According to RPBE-D3//r2SCAN+rVV10, BCl₃ adsorbed on GaAs(100)-(2×2), ending in As dimers with one H each (not dissociated, surface concentration 0.78E14 cm-2) (remark: not checked against measurements) has a ΔE_ads (negative means binding) of -0.65 eV. At the RPBE//rev-vdW-DF2 level, Ir(hfac)(CO)2 adsorbed on Ir(211) precovered with 5.5 O per nm² (1.82 nm² cell, hfac: hexafluoroacetylacetonate) (remark: the same calculation in rev-vdW-DF2 missed its lab check on clean surfaces; the layer rearranges into a higher form than its reference, and a lower one may exist; an adsorbed state may be short-lived; the search may have missed a lower arrangement of the layer) shows a coverage-induced change in adsorption energy from the clean surface (positive if weaker) of 3.08 eV.